DFT results

crystal  symmetry  case  method  result
HfP2S7  P6222  -  hybrid DFT (HSE06)  theoretical band-gap energy 2.72 eV
Bi₂OF₄  Cmcm, No. 63  -  r²SCAN+rVV10  E_f -2.26 eV/atom
NaCo2S2  Pnma  -  DFT (r2SCAN)  magnetic moment per atom 0.06 μB/atom
cesium molybdenum technetium oxide (CsMoTcO₇)  Cmc2₁, No. 36  -  r²SCAN+U+rVV10  density 4.72 g/cm³; energy relative to the most stable decomposition products 27 meV/atom
Pt2In2O7  Fd-3m  -  DFT (r2SCAN)  E_f -1.30 eV/atom
HgCd₄TeSe₄  I-4, No. 82  neutral vacant Cd site (Va_Cd)  r²SCAN+rVV10  net magnetic moment of the vacancy supercell relative to the pristine supercell 0.00 μ_B
Hf2Ti2C3As  P63/mmc  -  DFT (r2SCAN)  density 9.06 g/cm³; energy relative to the most stable decomposition products -6 meV/atom; atomisation energy per atom 7.06 eV/atom; electronic DOS g(EF) 0.27 per eV per atom
calcium silver rhenium oxide (CaAgReO₅)  P4/nmm, No. 129  -  hybrid DFT (HSE06)  theoretical direct gap Eg^dir 2.65 eV
Sr₂₃CdSi₈O₄₀  P4, No. 75  -  DFT (r2SCAN)  theoretical band-gap energy 3.98 eV
lithium manganese palladium sulfide (LiMnPd₁₄S₁₆)  C2, No. 5  (101)-oriented surface  DFT (r2SCAN)  specific surface energy 0.79 J/m^2
Mg₃(PO₄)₂  P2₁/c, No. 14  -  DFT (r2SCAN)  ε_elec from r2SCAN 2.56
Cs₂Zr₉Ru₁₂Al₅As₂  P-4m2, No. 115  -  DFT (r2SCAN)  shear elastic modulus 37 GPa; Young's modulus (Y) 87 GPa
CuMgBeInTe₄  I-4, No. 82  (110)-oriented surface  r²SCAN+rVV10  IE (semilocal DFT) 5.16 eV; E_vac − E_CBM (semilocal DFT) 3.83 eV
lithium titanium tantalum nitride (LiTiTa₃N₅)  C2/m, No. 12  -  DFT (r2SCAN)  mean atomic volume 10.0 Å³ per atom
Rb₂BeGeTe₂Se₂  C2/c, No. 15  -  r²SCAN+rVV10  magnetic moment per atom 0.00 μB/atom
cadmium zinc oxide (CdZn₃O₄)  I-42m, No. 121  -  r²SCAN+rVV10  magnetic moment per atom 0.00 μB/atom
RbSr₂IO₆  R-3, No. 148  -  DFT (r2SCAN)  shear elastic modulus 25 GPa; Young's modulus (Y) 65 GPa
sodium strontium niobium oxide (Na₃SrNb₄O₁₂)  Im-3, No. 204  (110)-oriented surface  DFT (r2SCAN)  specific surface energy 1.28 J/m^2
double perovskite Ba₂InTaO₆  -  -  hybrid DFT (HSE06)  theoretical direct gap Eg^dir 5.93 eV
copper scandium tungsten oxide (CuScW₂O₈)  C2/c, No. 15  -  DFT (r2SCAN)  E_f -2.43 eV/atom
intermetallic Nb₉Ni₁₁Sn₁₁  C2, No. 5  H interstitial (Hᵢ)  DFT (r2SCAN)  binding energy for single-H insertion -0.68 eV; V(host + one H atom) − V(host) 2.7 Å3; change in total magnetic moment of the cell on adding one H atom 0.00 μ_B
Sm₁₈Si₄As₁₇  R-3m, No. 166  -  DFT (r2SCAN)  mean atomic volume 25.4 Å³ per atom
lead cadmium iodide (Pb₃CdI₈)  P6₃mc, No. 186  -  HSE06+D3  mean atomic volume 38.9 Å³ per atom
nickel gallium silicide (Ni₃Ga₂Si)  P-3m1, No. 164  -  DFT (r2SCAN)  bulk modulus 187 GPa
lithium vanadium fluoride (LiVF₆)  P2₁, No. 4  -  r²SCAN+U+rVV10  magnetic moment per atom 0.00 μB/atom
In₂Si₂O₅  Fm-3m, No. 225  neutral vacant In site (Va_In), in the indium-rich limit  DFT (r2SCAN)  defect formation enthalpy ΔHf 1.06 eV
ZnB₄N₄  P-3m1, No. 164  -  DFT (r2SCAN)  magnetic moment per atom 0.00 μB/atom
cesium strontium fluoride (Cs₂SrF₄)  I4/mmm, No. 139  -  r²SCAN+rVV10  E_f -3.48 eV/atom
intermetallic Mo₂Pt  P2₁/m, No. 11  -  DFT (r2SCAN)  shear elastic modulus 97 GPa; Young's modulus (Y) 262 GPa
Ge₂Nb₂O₇  P2₁, No. 4  -  DFT (r2SCAN)  E_f -2.21 eV/atom
ScSe2  C2/m  -  hybrid DFT (HSE06)  theoretical direct gap Eg^dir 1.70 eV; theoretical band gap including spin-orbit coupling 0.89 eV
V₁₄Mo₁₄O₇₆Te  R3, No. 146  -  hybrid DFT (HSE06)  theoretical direct gap Eg^dir 1.36 eV; theoretical band gap including spin-orbit coupling 1.18 eV